First-principles data

According to r2SCAN, a neutral Ba self-interstitial (Ba(i)) in BaRuSbO6 [P312] (27-atom supercell, referenced to the pure elements) has a defect formation enthalpy ΔHf of -3.7 eV.